orthorhombic AgCuS(010) with a L10 MnPt(001) overlayer
functional: r2SCAN+rVV10
shortest interatomic distance across the interface: 2.42 angstrom
interface dipole (ID): -0.47 eV

I41/amd Sn(100) on Ia-3 Gd2O3(110)
functional: r2SCAN+rVV10
shortest interatomic distance across the interface: 2.14 angstrom
interface dipole (ID): 1.71 eV

TiO₂(110) (P4₂/mnm) with a tetragonal Ti₅Si₄(100) overlayer
functional: r2SCAN+rVV10
shortest interatomic distance across the interface: 1.98 angstrom
interface dipole (ID): -1.22 eV

InSe(0001) (P-6m2) with a body-centered tetragonal In(110) overlayer
functional: r2SCAN+rVV10
shortest interatomic distance across the interface: 3.39 angstrom
interface dipole (ID): -0.25 eV